Simulation summary

[RPBE] S diffusion along the coincidence interface of Rh(111) with bcc Ta(110), matched at 6:5 surface cells, rotated by 19.5°, Ta strained by -0.4% and -2.4% (remark: the same calculation in r2SCAN missed its lab check; an idealized interface; metastable, as the host can rebuild around the defect; the defect probably lies lower away from the interface): energy of the S interstitial or interstitialcy above the most stable state of S there = 0.87 eV